Computed values

- Bi(OH)F2 (P21/m): r²SCAN+rVV10 atomic volume 12.0 Å³ per atom